DFT results

[transition-state theory on ωB97M-V//r2SCAN+rVV10] a-Al₂O₃ slab with 7.2 surface OH per nm², reaction Mo(cht)(CO)3 → Mo(cht)(CO)2* + CO (Mo(cht)(CO)3 = tricarbonyl(cycloheptatriene)molybdenum) at a full inhibitor layer of (dimethylamino)trimethylsilane (bound by SiMe3(NMe2) + H* → SiC3H9* + C2H7N; 2.7 per nm²), 1.11 nm² surface unit cell, gas-phase pressure of 10 Pa (remark: not checked against measurements; a spectator ligand has slipped on or left its metal; one patch of a glass that a learned potential made; the slab has a lower form; with estimated vibrations): k_B T² d ln k/dT for the reaction from the adsorbed state at 250 °C = 2.12 eV, log10 of the surface reaction rate constant relative to the adsorbed state, k in s⁻¹, T = 250 °C = -8.6, decadic logarithm of the reverse reaction rate constant, k in s⁻¹, at 250 °C = 7.2, log10 of the reactive sticking probability at 250 °C = -19.0
[transition-state theory on optB88-vdW//r2SCAN+rVV10] hydroxylated monoclinic ZrO2(-111), with 4.5 bridging OH per nm², reaction O-H* + Mo(NtBu)2(NMe2)2 → O-Mo(NtBu)2(NMe2)* + HNMe2 (Mo(NtBu)2(NMe2)2 = bis(tert-butylimido)bis(dimethylamido)molybdenum), 1.33 nm² cell, gas at 10 Pa (remark: r2SCAN+rVV10 missed its lab check on sticking probabilities; a lower path may exist; includes a rearrangement of the surface): k_B T² d ln k/dT for the reaction from the adsorbed state at 250 °C = 0.49 eV, log10 of the surface reaction rate constant relative to the adsorbed state, k in s⁻¹, T = 250 °C = 8.4
[transition-state theory on optB88-vdW//r2SCAN+rVV10] bare TiN(100), reaction MoF6 → MoF5* + F* at a full inhibitor layer of acetylacetone (enol) (bound by Hacac → C5H7O2* + ½ H2; 3.4 per nm²), less one molecule per cell,, 1.78 nm² cell, gas at 10 Pa (remark: not checked against measurements; its electronic state is in doubt; other bonds change too; with estimated vibrations): k_B T² d ln k/dT for the reaction from the adsorbed state at 400 °C = 0.21 eV, log10 of the surface reaction rate constant relative to the adsorbed state, k in s⁻¹, T = 400 °C = 11.7, decadic logarithm of the reverse reaction rate constant, k in s⁻¹, at 400 °C = 9.2, log10(forward TOF / s⁻¹) at 400 °C, without the back reaction = 4.1
[transition-state theory on rev-vdW-DF2//r2SCAN+rVV10] clean Ru(0001), reaction Ru(acac)2(CO)2 → Ru(acac)2(CO)* + CO* (Ru(acac)2(CO)2 = bis(acetylacetonato)dicarbonylruthenium) at a full inhibitor layer of aniline (bound by aniline → C6H6N* + ½ H2; 1.9 per nm²), 1.57 nm² surface unit cell, gas-phase pressure of 10 Pa (remark: not checked against measurements; with estimated vibrations): k_B T² d ln k/dT for the reaction from the adsorbed state at 250 °C = 0.22 eV, log10 of the surface reaction rate constant relative to the adsorbed state, k in s⁻¹, T = 250 °C = 10.9, decadic logarithm of the reverse reaction rate constant, k in s⁻¹, at 250 °C = 10.0, log10(forward TOF / s⁻¹) at 250 °C, without the back reaction = 4.1
[transition-state theory on HSE06-D3(BJ)//r2SCAN+rVV10] amorphous WO3 with 4.1 OH per nm² (a model of tungsten's native oxide), reaction Ru(dmbd)(CO)3 → Ru(dmbd)(CO)2* + CO (Ru(dmbd)(CO)3 = tricarbonyl(2,3-dimethylbutadiene)ruthenium), 1.46 nm² cell, gas at 10 Pa (remark: r2SCAN+rVV10 missed its lab check on sticking probabilities; a lower path may exist; one patch of a glass that a learned potential made): k_B T² d ln k/dT for the reaction from the adsorbed state at 250 °C = 1.50 eV, log10 of the surface reaction rate constant relative to the adsorbed state, k in s⁻¹, T = 250 °C = -1.0, decadic logarithm of the reverse reaction rate constant, k in s⁻¹, at 250 °C = 10.8, log10 of the reactive sticking probability at 250 °C = -13.6
[transition-state theory on rev-vdW-DF2//r2SCAN+rVV10] a-Si₃N₄ slab terminated by NH₂ (4.3 nm⁻²) and NH (4.3 nm⁻²), reaction N-H* + MoCp2H2 → N-MoH2(C5H5)* + CpH (MoCp2H2 = bis(cyclopentadienyl)dihydridomolybdenum), 1.16 nm² surface unit cell, gas-phase pressure of 10 Pa (remark: this method missed its lab check on sticking probabilities; its edge-sharing tetrahedra may be unusually reactive; one patch of a glass that a learned potential made; the slab has a lower form): k_B T² d ln k/dT for the reaction from the adsorbed state at 250 °C = 1.97 eV, log10 of the surface reaction rate constant relative to the adsorbed state, k in s⁻¹, T = 250 °C = -7.3, decadic logarithm of the reverse reaction rate constant, k in s⁻¹, at 250 °C = 6.3, log10 of the reactive sticking probability at 250 °C = -18.3
[transition-state theory on r2SCAN+rVV10] clean W(110), reaction Zr(NMe2)4 → C8H23N4Zr* + H* (by C-H scission; Zr(NMe2)4 = tetrakis(dimethylamido)zirconium) at a full inhibitor layer of acetic acid (bound by AcOH → C2H3O2* + ½ H2; 7.4 per nm²), less one molecule per cell,, 1.48 nm² surface unit cell, gas-phase pressure of 10 Pa (remark: not checked against measurements; an unconfirmed saddle; with estimated vibrations): k_B T² d ln k/dT for the reaction from the adsorbed state at 250 °C = 1.80 eV, log10(A / s⁻¹) for the reaction from the adsorbed state at 250 °C = 8.0, log10 of the surface reaction rate constant relative to the adsorbed state, k in s⁻¹, T = 250 °C = -9.4, log10 of the reactive sticking probability at 250 °C = -24.0
[transition-state theory on optB88-vdW//r2SCAN+rVV10] amorphous SiO2 with 4.1 OH per nm², reaction O-H* + BuCHCH2 → O-(BuCHCH2·H)* (BuCHCH2 = 1-hexene), 1.45 nm² cell, gas at 10 Pa (remark: r2SCAN+rVV10 missed its lab check on sticking probabilities; a higher saddle may lie on the way; an unconfirmed saddle; an upper limit; from a constrained structure, not a true saddle; one patch of a glass that a learned potential made; the slab has a lower form): k_B T² d ln k/dT for the reaction from the adsorbed state at 250 °C = 1.40 eV, log10 of the surface reaction rate constant relative to the adsorbed state, k in s⁻¹, T = 250 °C = -0.9, decadic logarithm of the reverse reaction rate constant, k in s⁻¹, at 250 °C = -2.6, log10(forward TOF / s⁻¹) at 250 °C, without the back reaction = -5.5